Task: estimate the r2SCAN result for aluminum nitride (P6₃mc) (wurtzite phase, sheared on the (0001) plane in the [11̄00] direction under 4 GPa constant confining pressure, remaining stresses relaxed, stress and strain measured from the hydrostatically compressed state).
Answer: relative volume change at 1.4% shear strain 0.0 %, relative volume change at 3.5% shear strain 0.0 %, relative volume change at 7% shear strain 0.0 %, relative volume change at 10.5% shear strain -0.1 %, relative volume change at 14% shear strain -0.3 % and relative volume change at 17.5% shear strain -0.6 %